Computed values

We ran diffusion Monte Carlo on cohesion (with LDA's fixed nodes) on LiC5H3O4N2·H2O (P1) and found that its cohesive energy by diffusion Monte Carlo is 4.98 eV per atom.

We ran a test of r2SCAN+U's magnetic order (no splitting calculated) on ferropseudobrookite (iron dititanate) (remark: not an altermagnet) and found that its mean altermagnetic splitting in HSE06 is 0.000 eV.

When the (201) surface of MgOsO4 (Cmmm) is calculated with r²SCAN (remark: may be polar), the surface energy is 1.15 J/m2.

When La2Pt (P4/mmm) is calculated with r²SCAN, the formation energy is -0.78 eV/atom.

When the (211) surface of BaTcO3 (Pm-3m) is calculated with r²SCAN, the surface energy is 1.49 J/m2.

When Cl2O6Se2Sr3 (C2) is calculated with r²SCAN, the magnetic moment is 0.00 μB/atom.

We ran r²SCAN on Ba3WN4 (Pbca) and found that its bulk modulus is 49 GPa.

We ran r2SCAN+rVV10 on BCaFe (P4/nmm) (remark: the magnetic order is undecided) and found that its largest atomic moment is 1.16 μB, its magnetisation is 0.23 T, its size of the spin polarisation at Fermi level is 78 % and its lead of parallel spins over the best other order is 4 meV per magnetic atom.

We ran r²SCAN on the Al3Nd2Si (102) surface (Pmm2) and found that its surface energy is 1.16 J/m2.

We ran r²SCAN on the (010) surface of Mn3Ga2Al2 (Cmmm) and found that its work function is 4.53 eV.

We ran r2SCAN+rVV10 on C (Fd-3m) and found that its formation energy is 0.07 eV/atom. As measured, it has a formation enthalpy of 0.4532 kcal/mol (diamond, 298 K, relative to graphite).

When La3O6Sc (R-3) is calculated with HSE, the computed band gap is 5.63 eV.